Computed values

| Crystal | Space group | Case | Theory | Remark | Result |
|---|---|---|---|---|---|
| Pt2AgAu | P2/m | +2% biaxial strain in the (001) plane | r2SCAN+SOC | - | volume 16.4 Å³ per atom |
| PtCoO₂ delafossite | - | (10-10) in-plane biaxial strain of -1.5% | r2SCAN+SOC | - | elastic strain energy 8.696 meV/atom; mean in-plane normal stress in the tension-positive convention -9.263 GPa |
| Ti3NbAl2 | P-3m1 | - | HSE06 hybrid DFT | without LO-TO splitting | top zone-centre optical mode 357 cm-1 |
| YZr2Ni2 | I4/mmm | on the lattice of YTa2Ni2 | PBEsol+DMFT | - | theoretical Eg 0.00 eV |